Computed values

Compound & Space group & Case & Functional & Mean NN distance [angstrom] & Film thickness t from the outermost nuclear positions [angstrom] & Shortest nearest-neighbor distance [angstrom] \\
\hline
Mg3ZnO4 & P4/mmm & (110) surface, 6.3 Å film & DFT-PBEsol & 2.098 & 4.346 & 2.078 \\